compound & space group & case & theory & result \\
\hline
tetragonal Tl$_{2}$CoSnTe$_{4}$ & I-42m & - & MACE-MPA-0 (machine-learned potential) & maximum phonon frequency at Γ (simulation cell) 200.9 cm^-1 \\
Na2CdSiSeS3 & P2 & - & PET-OMat-S (machine-learned potential) & maximum phonon frequency at Γ (simulation cell) 505.9 cm^-1; relative energy vs. Cm ordering -0.539 meV/atom \\
BaLi2GeS4 & P-421m & - & PET-OMat-S (machine-learned potential) & maximum phonon frequency at Γ (simulation cell) 406.6 cm^-1; relative energy vs. I-42m ordering 354.9 meV/atom \\
trigonal LiTaO$_{2}$ & P3m1 & P3m1 ordered phase, 38% dissimilar pairs & MACE-MPA-0 (machine-learned potential) & maximum phonon frequency at Γ (simulation cell) 633.0 cm^-1; relative energy vs. P63/mmc ordering 184.6 meV/atom \\
trigonal AcMnTeO$_{6}$ & P-31c & - & SevenNet-0 (machine-learned potential) & maximum phonon frequency at Γ (simulation cell) 632.4 cm^-1; relative energy vs. P312 ordering -0.977 meV/atom \\
tetragonal KLiSeO$_{4}$ & I-4m2 & - & MACE-MPA-0 (machine-learned potential) & maximum phonon frequency at Γ (simulation cell) 785.6 cm^-1; relative energy vs. F-43m ordering 552.2 meV/atom \\
orthorhombic KAlSeTe & P222$_{1}$ & - & PET-OMat-S (machine-learned potential) & maximum phonon frequency at Γ (simulation cell) 365.8 cm^-1; relative energy vs. I212121 ordering -3.983 meV/atom \\
orthorhombic Ni$_{2}$Co$_{3}$RuSi$_{4}$ & Fmm2 & - & SevenNet-0 (machine-learned potential) & maximum phonon frequency at Γ (simulation cell) 459.9 cm^-1; relative energy vs. P2/m ordering 4.734 meV/atom \\